DFT (PBEsol) gives randomly distributed substitutional Nb on Ti sites in TiSi2 (space group Fddd, no. 70) (11.9 defects per 100 lattice sites, i.e. 36% of the Ti sublattice) a density of states at the Fermi level of 0.19 states/(eV atom). r²SCAN on PBEsol geometries gives Ru35Mo65 as a non-crystalline solid (amorphized by a melt-quench cycle) (remark: not fully relaxed; a learned potential made the glass) a density of states at the Fermi level of 0.86 states/(eV atom). PBEsol + non-self-consistent spin-orbit coupling on rescaled r²SCAN geometries gives an isolated [110] nanowire with a diameter of 0.63 nm, made of Os2Al3 (space group I4/mmm, no. 139) (Al6Os4 per period, 10 atoms in total) (remark: functionals differ widely on its moments) a density of states at the Fermi level of 0.745 states/(eV atom). LDA on PBEsol geometries gives randomly distributed substitutional F on Si sites in TiSi (space group Pnma, no. 62) (6.2 defects per 100 lattice sites, i.e. 12% of the Si sublattice) (remark: many defects may have changed form on relaxing) a density of states at the Fermi level of 0.48 states/(eV atom). LDA on PBEsol geometries predicts that randomly placed Ti atoms on Ni sites in NiSi (space group Pnma) (12.0 per 100 lattice sites, or 24% of the Ni sites) (remark: the lattice partly rebuilt itself on relaxing; a cell changed shape, which a film might not allow) has a density of states at the Fermi level of 0.46 states/(eV atom). DFT (PBEsol) predicts that randomly placed Ru atoms on Rh sites in Rh (space group Fm-3m) (5.8 per 100 lattice sites) has a density of states at the Fermi level of 1.2 states/(eV atom). r²SCAN on PBEsol geometries predicts that randomly distributed substitutional Pt on Al sites in Al (space group Fm-3m, no. 225) (12.0 defects per 100 lattice sites) has a density of states at the Fermi level of 0.34 states/(eV atom). r²SCAN on PBEsol geometries predicts that randomly placed Hf atoms on Al sites in RuAl (space group Pm-3m) (11.8 per 100 lattice sites, or 24% of the Al sites) has a density of states at the Fermi level of 0.72 states/(eV atom). r2SCAN meta-GGA gives an isolated [110] nanowire with a diameter of 1.07 nm, made of ZrN (space group Fm-3m, no. 225) (Zr12N12 per period, 24 atoms in total) (remark: magnetic here, unlike the bulk, perhaps spuriously) a density of states at the Fermi level of 0.351 states/(eV atom). RPBE on rescaled r²SCAN geometries predicts that an unsupported (112) film with a thickness of 1.83 nm, made of Pt2Si (space group I4/mmm, no. 139) (9-atomic-layer-thick film) has a density of states at the Fermi level of 0.293 states/(eV atom). LDA on PBEsol geometries predicts that randomly placed Sb atoms on Ta sites in Ta (space group Im-3m) (12.0 per 100 lattice sites) has a density of states at the Fermi level of 0.93 states/(eV atom). PBEsol on rescaled r²SCAN geometries predicts that an unsupported (001) film with a thickness of 1.79 nm, made of PtSi (space group Pnma, no. 62) (24 atomic layers thick, Si surface and Pt subsurface layers on each side, 0.66 Å apart before relaxation) has a density of states at the Fermi level of 0.237 states/(eV atom).